Calculated properties

formula & symmetry & theory & electron band mass [m_0] \\
\hline
KScTi$_2$O$_6$ & I$\bar{4}$2m, No. 121 & PBE & 1.27 \\
NaLiTaNbSe6 & R3 & PBE & 0.41 \\